Calculated properties

| compound | symmetry | method | ionization energy [eV] |
|---|---|---|---|
| monoclinic InSb2Se(20-1) surface | C2/m, #12 | r²SCAN+rVV10 | 4.9 |